Crystal & Method & h_Ga above the clean-surface top atomic plane [angstrom] & Ga displacement from the ideal lattice site [angstrom] & Minimum Ga–Ta interatomic distance [angstrom] & net Bader charge of Ga [e] & Maximum displacement of the host atoms [angstrom] \\
\hline
substitutional Ga replacing one N atom at a depth of 4.8 Å beneath the N-terminated ε-TaN(10-11) surface & rev-vdW-DF2 & -4.71 & 0.18 & 2.30 & -0.77 & 0.35 \\